DFT results

RPBE gives a (10-1) slab of PdIrO4 [P2/m] a DFT-RPBE adsorption energy E_ads of Cl of 0.55 eV.